First-principles data

Formula  Symmetry  Case  Functional  Remark  Heat of formation [eV/atom]
TaSn<sub>3</sub>S<sub>4</sub>Se<sub>4</sub>  Pm  2D slab, 1 ML  r²SCAN+D3(BJ)  -  -0.56
InAl<sub>4</sub>PAs<sub>4</sub>  Cm  -  DFT-PBEsol  -  -0.40
SnGe<sub>6</sub>Si  I-4  -  vdW-DF3-opt1  doubtful: it includes the strain energy of another functional's geometry  0.03
Na<sub>6</sub>AsBi  P-6m2  -  DFT-PBEsol  -  -0.38
Ba<sub>2</sub>IrNiZn<sub>6</sub>  R-3m  -  DFT (LDA)  doubtful: it includes the strain energy of another functional's geometry  -0.17
Nb<sub>3</sub>MoRu  Cmcm  -  optPBE-vdW  doubtful: it includes the strain energy of another functional's geometry  -0.22
Ni<sub>2</sub>Pd<sub>4</sub>Ge<sub>3</sub>  Amm2  -  optB86b-vdW  doubtful: it includes the strain energy of another functional's geometry  -0.38
MgMnRhPt  F-43m  -  DFT-PBEsol  -  -0.41
Hf2TiC2  C2/m  -  r²SCAN+SOC  doubtful: it includes the strain energy of another functional's geometry  -0.92
Na<sub>2</sub>BeGeSe<sub>4</sub>  I-4  -  vdW-DF3-opt2  -  -0.79
NbTi2SnS8  C2  -  r²SCAN+D3(BJ)  -  -1.20
Fe<sub>5</sub>Ga  Cmmm  -  DFT-r2SCAN  -  -0.07
HfW<sub>3</sub>C<sub>4</sub>  C2/m  -  DFT-r2SCAN  -  -0.17
Sb<sub>3</sub>AsAg<sub>4</sub>Se<sub>8</sub>  R-3m  -  DFT-PBEsol  -  -0.15
PdNiCuIn2  P3m1  -  DFT (LDA)  doubtful: it includes the strain energy of another functional's geometry  -0.15
TaNbC<sub>2</sub>  R3m  -  r²SCAN+SOC  -  -0.72